Simulation summary

Calculations on a dangling bond on an N atom bonded to three Ga, near SiO2/polar-Al0.25Ga0.75N interfaces (0.9 Å into the Al0.25Ga0.75N from interface 2, the N face, (000-1), of Al0.25Ga0.75N against SiO2, total charge 0, reaction: N-H + H′2 → N-H′ + HH′) with HISS (remark: one path at one site in one model; not checked against measurements) yield an E(initial) w.r.t. isolated passivated site (q = 0) + gas-phase H2 of -0.01 eV, an ETS − [E(neutral passivated site) + E(H2, gas)] of 2.63 eV and an energy of the final state with respect to the neutral passivated site alone and a free H2 molecule of -0.01 eV. With r²SCAN on r²SCAN+rVV10 geometries, we obtain for a Si atom (in C5H14OSbSeSi; bonded to 3 C and Se) of the adsorbed product of the step O-Sb(OEt)2* + Se(SiMe3)2 → O-Sb(OEt)(Se(SiMe3))* + SiMe3(OEt) (earlier: Sb(OEt)3 binds at O-H and loses OEt as EtOH) on OH-terminated α-cristobalite SiO2(101) bearing 4.9 single Si–OH groups per square nanometer (coverage 0.61 per nm²) (remark: the product may have lower forms) a net Bader charge of the silicon atom in the ground state of 2.67 e. Calculations on an adlayer of HfCp on Hf/N-terminated HfN(100) (1.54 nm² cell) with RPBE//rev-vdW-DF2 (remark: not checked against measurements) yield a ΔEf per adsorbate at 0.6 nm^-2 vs. Hf(s), CH4(g), H2(g), mean of 6.28 eV, a ΔEf per adsorbate at 2.6 nm^-2 vs. Hf(s), CH4(g), H2(g), mean of 5.55 eV, a ΔEf per adsorbate at 3.9 nm^-2 vs. Hf(s), CH4(g), H2(g), mean of 6.05 eV, a ΔEf per adsorbate at 4.5 nm^-2 vs. Hf(s), CH4(g), H2(g), mean of 6.42 eV and a ΔEf per adsorbate at 5.2 nm^-2 vs. Hf(s), CH4(g), H2(g), mean of 6.80 eV. With HSE06 hybrid DFT, we obtain for a beryllium dopant on an antimony site in rhombohedral Sb2Te3 (R-3m) a dNN(Be–Te) at q = -1 of 2.39 Å and an off-center distance of the Be dopant, charge state -1 of 1.04 Å. With LAK on r²SCAN geometries, we obtain for a Zn atom (bonded to 4 O; 3.79 Å from the defect) at an O vacancy holding two H (charge +2; as one H on metal and a hydroxyl; the missing O was bonded to 2 Ga and 1 Zn; nearest metals Ga at 1.9 Å, Ga at 1.9 Å, Ga at 2.9 Å, Zn at 3.0 Å and Zn at 3.3 Å) in amorphous gallium-zinc oxide (1:2 Ga:Zn) (remark: such values missed their lab check; a learned potential made the glass; the sign means little, as η is near 1) a ⁶⁷Zn quadrupole coupling C_Q (eQV_zz/h) of -16.3 MHz. With DFT (PBEsol), we obtain for the band of the symmetric C-H stretch of CH3 bonded to Si (2 modes per cell) at the reacting site before the step O-H* + O-SiMe2(NMe2)* → (O)2SiMe2* + HNMe2 (earlier: SiMe2(NMe2)2 binds at O-H and loses NMe2 as HNMe2) on amorphous InGaZnO4 surface model (OH coverage = 6.9 nm⁻²) (1.2 nm² cell) (remark: one small patch, and a learned potential made the glass) a d_avg of the bonds involved in the stretching mode of 1.104 Å. With B2GP-PLYP-D3(BJ)//ωB97X-D3(BJ), we obtain for the gas-phase dissociation YH(OiPr)2 → YH(OiPr) + OiPr (remark: not checked against measurements) a bond cleavage energy at 0 K of 5.05 eV. With r2SCAN meta-GGA, we obtain for the Ir-N pair (Ir on Cu's site and interstitial N) in Cu (Fm-3m) (108-site supercell, 1.95 Å apart, sharing 4 host neighbours, N beside 5 Cu) a shortest nitrogen-copper distance of 1.91 Å.